Computed values

tetragonal BaMg2Ge2 (space group I4/mmm, #139), (100) face, film thickness 9.2 Å / r²SCAN+SOC (remark: doubtful: it includes the strain energy of another functional's geometry) / surface formation energy 0.89 J/m²
trigonal Pt2Ag (space group P-3m1, #164), (10-11) face, film thickness 13.6 Å / DFT-PBEsol / surface formation energy 1.85 J/m²
trigonal BaLa2Co (space group P-3m1, #164), (11-20) face, film thickness 10.1 Å / DFT-r2SCAN / mean nearest-neighbour (NN) spacing 3.042 Å / film thickness measured between the outermost atomic centers 9.434 Å / minimum nearest-neighbour distance 2.550 Å
tetragonal Sc2AgGa2 (space group P4/mbm, #127) / DFT-HSE06 / theoretical electronic band gap 0.00 eV
tetragonal Sc5Ir4In (space group P4/mmm, #123), (110) face, film thickness 4.4 Å / DFT-r2SCAN / E_vac − E_F 3.66 eV
D022 VAl3, (100) face, film thickness 3.7 Å / PET-OMat-S (machine-learned potential) / surface formation energy 1.78 J/m²
cubic Zr6AuSn (space group Pm-3, #200), indium on the tin site, 1 out of 4 / DFT-HSE06 / ΔE_sub 0.66 eV
hexagonal Pd2Si (space group P-62m, #189), manganese on the silicon site (site 1 of 2), 11.1% Mn doping / DFT-r2SCAN / average DOS within approximately ±0.4 eV of the Fermi level 0.278 states/eV per atom / electron spin polarization in an energy window around E_F 4.17 % / M_tot per cell 4.714 μB / maximum local spin moment 4.225 μB
tetragonal Ti2NbCu12 (space group I4/m, #87) / r²SCAN+rVV10 (remark: doubtful: it includes the strain energy of another functional's geometry) / energy of mixing ΔE_mix (reference states: NbCu4 and TiCu4, both in space group I4/m) 5.783 meV per atom
Hg4Zn2Se3Te3 (space group Pm), Au substituting for Hg (site 4 of 4), 1 in 8 / DFT-r2SCAN (remark: doubtful: the moment doesn't fit the electron count, so bands are partly filled on this k-mesh) / M_tot per cell 0.630 μB / maximum local spin moment 0.100 μB
monoclinic HfPt3Pd4 (space group C2/m, #12) / DFT-r2SCAN / average DOS within approximately ±0.4 eV of the Fermi level 0.788 states/eV per atom
SnSi3C2Ge2 (space group P3m1), In substituting for Si (next to 3 C and 1 Ge), 1 in 12 / DFT-PBEsol / ΔE_sub -0.81 eV
trigonal PbI2 (space group P3m1, #156) / MGGAC / theoretical min. direct gap 3.085 eV [expt.: PbI2 (hexagonal, P-3m1): band gap 2.3 eV (300 K, direct)]
monoclinic Rb4AuI2Cl (space group P2/m, #10), selenium on the chlorine site, 1 out of 4 / r²SCAN+D3(BJ)-ATM / M_tot per cell 1 μB / maximum local spin moment 0.840 μB
tetragonal YCoAl5 (space group P4/mmm, #123), neutral aluminum antisite on the cobalt site, pure-element reservoirs, 28-atom supercell / AM05 (remark: doubtful: it includes the strain energy of another functional's geometry) / ΔE_f 2.54 eV
orthorhombic Ag3SeF2 (space group Immm, #71), (010) face, film thickness 5.2 Å / DFT (LDA) / surface formation energy 0.46 J/m²
rhombohedral ZrTiF6 (space group R-3m, #166), scandium on the zirconium site, 1 out of 4 / DFT-r2SCAN / average DOS within approximately ±0.4 eV of the Fermi level 0.295 states/eV per atom / M_tot per cell 0.000 μB / maximum local spin moment 1.387 μB
rhombohedral Ba2LaRuO6 (space group R-3, #148), lutetium on the barium site, 1 out of 6 / DFT-HSE06 (remark: not the ground state; doubtful: it includes the strain energy of another functional's geometry) / ΔE_sub -0.79 eV
trigonal BaMgAsH (space group P3m1, #156) / DSH / theoretical widest band gap in the vicinity of the Fermi level 2.836 eV / theoretical energy gap between occupied and unoccupied states 2.836 eV
orthorhombic Mg2Pd2Ag9Au3 (space group Amm2, #38) / DFT-PBEsol / average DOS within approximately ±0.4 eV of the Fermi level 0.327 states/eV per atom / energy of mixing ΔE_mix (reference states: MgPdAu6 and MgPdAg6, both in space group I4/mmm) -2.062 meV per atom
monoclinic IrNi5 (space group Cm, #8), (010) face, film thickness 5.1 Å / DFT-PBEsol / mean nearest-neighbour (NN) spacing 2.404 Å / film thickness measured between the outermost atomic centers 3.735 Å / minimum nearest-neighbour distance 2.378 Å
kesterite-type Cu2ZnSnS4, selenium on the tin site, 1 out of 5 / DFT-PBEsol / theoretical widest band gap in the vicinity of the Fermi level 0.373 eV / theoretical energy gap between occupied and unoccupied states 0.373 eV
orthorhombic MgOsO4 (space group Cmmm, #65), (010) face, film thickness 13.0 Å / DFT-r2SCAN / E_vac − E_F 6.03 eV
rhombohedral Cu3Si2 (space group R-3m, #166) / DFT-r2SCAN / formation energy from the elements 0.12 eV atom⁻¹
AlB2-type ZrB2 (space group P6/mmm), Ag substituting for Zr, 1 in 8 / DFT-HSE06 / average DOS within approximately ±0.4 eV of the Fermi level 0.131 states/eV per atom
tetragonal Ru4FeAl3 (space group P4/mmm, #123), cobalt on the iron site, 1 out of 4 / DFT-PBEsol / cell parameter a 4.171 Å / lattice constant c 5.936 Å / average distance from the impurity site to the 8 nearest atoms 2.543 Å / relative change in volume per atom -0.273 %
InGaAl3Sb5 (space group Cm) / DFT-r2SCAN / theoretical electronic band gap 1.04 eV
Mo4Cr5 (space group I4/mmm), neutral Cr vacancy (8-fold site), 27-atom cell, Mo-rich / DFT-PBEsol / ΔE_f 3.06 eV
K2NaScF6, (100)-oriented film, roughly 12 Å in thickness, outermost F sites occupied by H / DFT-HSE06 / theoretical electronic band gap 4.21 eV
NbCo3C4 (space group Pm-3m) / DFT-r2SCAN / cell volume per atom 9.0 A^3/atom
trigonal Au2Ag7InSn2 (space group P3m1, #156), neutral interstitial nitrogen atom, supercell of 48 atoms / r²SCAN+SOC / average DOS within approximately ±0.4 eV of the Fermi level 0.280 states/eV per atom
Hg2ZnSTe2 (space group P3m1), Cu substituting for Hg (next to 4 Te), 1 in 8 / vdW-DF-C09 (remark: doubtful: the moment doesn't fit the electron count, so bands are partly filled on this k-mesh) / M_tot per cell 0.627 μB / maximum local spin moment 0.102 μB